According to r²SCAN, Ti9C4O2 in P-3c1 has an average Bader volume of Ti of 10.9 Å3, an average Bader volume of C of 13.9 Å3 and an average Bader volume of O of 10.3 Å3.
At the r²SCAN shifted to the HSE06 gap level, NdSmO$_2$(O$_2$) in Cm shows an index of refraction at 589 nm for light polarized 42° from the c-axis of 1.94, a n$_b$(589 nm) of 1.95 and a n(589 nm) at 35° from the a axis of 2.06.